{"formula": "amorphous SiO2 with 4.1 OH groups per square nanometer", "case": "reaction O-H* + SiMe3(NHSiMe3) → O-SiMe3* + SiMe3(NH2) (first ligand exchange), 1.45 nm² cell", "xc": "RPBE//r2SCAN+rVV10", "remark": "not checked against measurements; one patch of a glass that a learned potential made", "adsorption energy before reaction, E(adsorbed) − E(separated) [eV]": 0.27, "reaction energy from separated reactants to separated products [eV]": -0.63, "best-site reaction energy including product desorption, from separated reactants to separated products (best of the sites found) [eV]": -0.45, "reaction energy from separated reactants to adsorbed products, before desorption [eV]": 0.04, "ΔE_des of the gaseous product [eV]": -0.67}
{"formula": "Si0.5Ge0.5(100)-(2×1), with one H on each dimer atom", "case": "etch step (*Ge)2(*GeH)SiF + HF(g) → (*Ge)2SiF2 + *GeH2 (HF breaking the Si-Ge dimer bond), at a site where one Si atom starts bonded to F at 1.61, Ge at 2.38, Ge at 2.39, Ge at 2.45 Å, 1.22 nm² cell", "xc": "ωB97M-V//r2SCAN+rVV10", "remark": "not checked against measurements; one random arrangement of the alloy", "E_ads of the reactant prior to reaction (more negative = stronger binding) [eV]": -0.30, "reaction energy relative to the separated reactants [eV]": -1.52}
{"formula": "H-terminated Si(001)-(2×1) except at the reaction site", "case": "reaction SiCl4(g) → SiCl3* + Cl* (dissociative adsorption) at the two atoms of one dimer (bare Si and bare Si), 2.36 nm² cell", "xc": "RPBE//r2SCAN+rVV10", "remark": "not checked against measurements", "adsorption energy before reaction, E(adsorbed) − E(separated) [eV]": 0.20, "reaction energy from separated reactants to product [eV]": -1.54}
{"formula": "In2O3 (bixbyite), (111) surface, no adsorbates", "case": "ligand transfer O* + CCl4 → O-CCl3* + Cl*, which hands Cl to a top In atom (originally bonded to 5 O), 1.78 nm² cell", "xc": "r2SCAN+rVV10", "remark": "not checked against measurements", "E_ads of the reactant prior to reaction (more negative = stronger binding) [eV]": -0.89}
{"formula": "hydroxylated m-HfO2(-111) with 2.3 terminal and 2.3 bridging OH groups per nm²", "case": "reaction O-Hf(NMe2)3* + H2O → O-Hf(NMe2)2(OH)* + HNMe2 (co-reactant's ligand exchange; following O-H* + Hf(NMe2)4 → O-Hf(NMe2)3* + HNMe2; the grafted Hf is bonded to two O of the surface), 1.31 nm² cell", "xc": "r2SCAN+rVV10", "remark": "not checked against measurements", "adsorption energy before reaction, E(adsorbed) − E(separated) [eV]": -1.36, "reaction energy from separated reactants to separated products [eV]": -0.71, "reaction energy from separated reactants to adsorbed products, before desorption [eV]": -0.94, "ΔE_des of the gaseous product [eV]": 0.23}
{"formula": "clean Ge(001)-2×1, strained by −1.5% in its plane", "case": "reaction SiHCl3(g) → SiHCl2* + Cl* (dissociative adsorption; the two halves go to the two atoms of one dimer) at whichever two nearby dimer atoms give the lowest path (bare Ge and bare Ge), 2.48 nm² cell", "xc": "HSE06-D3(BJ)//r2SCAN+rVV10", "remark": "not checked against measurements", "adsorption energy before reaction, E(adsorbed) − E(separated) [eV]": -0.54, "reaction energy from separated reactants to product [eV]": -1.84}
{"formula": "clean Si(001)-(2×1) with one Sn substituted at the closest like top-layer site that is not bonded to the reaction site", "case": "reaction Si2H6(g) → Si2H5* + H* (dissociative adsorption) at the two atoms of one dimer (bare Si and bare Si), 2.36 nm² cell", "xc": "HSE06-D3(BJ)//r2SCAN+rVV10", "remark": "not checked against measurements", "adsorption energy before reaction, E(adsorbed) − E(separated) [eV]": -0.83, "reaction energy from separated reactants to product [eV]": -2.64}
{"formula": "GaN(10-10), outermost Ga atoms each bonded to one NH2, outermost N atoms each bonded to one H", "case": "reaction N-H* + MoO2Cl2 → N-MoO2Cl* + HCl (first ligand exchange), 0.99 nm² cell", "xc": "rev-vdW-DF2//r2SCAN+rVV10", "remark": "not checked against measurements", "adsorption energy before reaction, E(adsorbed) − E(separated) [eV]": -1.44, "reaction energy from separated reactants to separated products [eV]": -0.02, "best-site reaction energy including product desorption, from separated reactants to separated products (best of the sites found) [eV]": -0.38, "reaction energy from separated reactants to adsorbed products, before desorption [eV]": -1.51, "ΔE_des of the gaseous product [eV]": 1.48}
{"formula": "beta-Si3N4 (0001) surface, 6.0 NH2/nm² + 6.0 NH/nm²", "case": "reaction N-Zr(NMe2)3* + NH3 → N-Zr(NH2)(NMe2)2* + HNMe2 (co-reactant's ligand exchange; following N-H* + Zr(NMe2)4 → N-Zr(NMe2)3* + HNMe2; the grafted Zr is bonded to one NH and one NH2 of the surface), 1.50 nm² cell", "xc": "ωB97M-V//r2SCAN+rVV10", "remark": "not checked against measurements", "adsorption energy before reaction, E(adsorbed) − E(separated) [eV]": -0.65, "reaction energy from separated reactants to separated products [eV]": 0.26, "best-site reaction energy including product desorption, from separated reactants to separated products (best of the sites found) [eV]": -0.02, "reaction energy from separated reactants to adsorbed products, before desorption [eV]": -0.45, "ΔE_des of the gaseous product [eV]": 0.71}
{"formula": "bare monoclinic ZrO2(-111)", "case": "reaction HfCl4 → HfCl3* + Cl* (dissociative adsorption), 1.33 nm² cell", "xc": "rev-vdW-DF2//r2SCAN+rVV10", "remark": "not checked against measurements", "adsorption energy before reaction, E(adsorbed) − E(separated) [eV]": -2.88, "reaction energy from separated reactants to product [eV]": -2.56, "energy of the product at the best site found, relative to the separated reactants [eV]": -2.90}
{"formula": "hydroxylated wurtzite ZnO(10-10), with 3.0 terminal OH, 3.0 bridging OH and 3.0 H2O per nm²", "case": "reaction O-H* + TiCl4 → O-TiCl3* + HCl (first ligand exchange), 1.34 nm² cell", "xc": "HSE06-D3(BJ)//r2SCAN+rVV10", "remark": "not checked against measurements; other bonds change too", "adsorption energy before reaction, E(adsorbed) − E(separated) [eV]": -1.69, "reaction energy from separated reactants to separated products [eV]": -1.10, "reaction energy from separated reactants to adsorbed products, before desorption [eV]": -1.55, "ΔE_des of the gaseous product [eV]": 0.45}
{"formula": "hydroxylated rutile SnO2(110) with 4.7 terminal OH and 4.7 bridging OH per nm²", "case": "reaction OH* + CF3COOH → O2CCF3* + H2O (surface group's replacement), 1.29 nm² cell", "xc": "ωB97M-V//r2SCAN+rVV10", "remark": "not checked against measurements; sensitive to the slab's thickness", "adsorption energy before reaction, E(adsorbed) − E(separated) [eV]": -0.82, "reaction energy from separated reactants to separated products [eV]": -0.19, "best-site reaction energy including product desorption, from separated reactants to separated products (best of the sites found) [eV]": -0.43, "reaction energy from separated reactants to adsorbed products, before desorption [eV]": -0.83, "ΔE_des of the gaseous product [eV]": 0.65}